Within rev-vdW-DF2//r2SCAN+rVV10, tetrakis(ethylmethylamido)hafnium adsorbed on clean copper (100) surface (1.01 nm² cell) (remark: this method missed its lab check on desorption; crowded by its periodic images) is found to have an adsorption energy of the intact molecule, negative when bound of -1.56 eV.
Gallium on the magnesium site (Ga_{Mg}) in MgO (magnesia) (charge +1, atom: Mg with 6 O at 2.08 to 2.20 Å, 4.2 Å from the defect) was studied in PBEsol ΔSCF on r2SCAN geometries (remark: such values missed their lab check, which had only other elements; the frozen core may make Mg's shifts 10 to 20% too large), where its Mg 2p core-level shift (CLS) referenced to the ideal bulk crystal equals 0.43 eV.